crystal  case  method  remark  Ge 3d5/2 binding energy (referenced to the vacuum level of the adsorbate-free surface, calibrated to one measured line) [eV]  Ge 3d5/2 binding energy shift relative to the substrate peak [eV]
clean Ge(100)-p(2×2) with buckled dimers  surface Ge atom (bonded to 3 Ge, and to O of the adsorbate; 3.2 Å below the adsorbate-free surface's top heavy atom) beside reacted O3 (split into O (on Ge) and O2 (on Ge)), adsorption density 0.78 nm⁻²  PBEsol ΔSCF on r2SCAN+rVV10 geometries  a 3p hole stands in for the 3d one; other products may be lower  34.36  0.54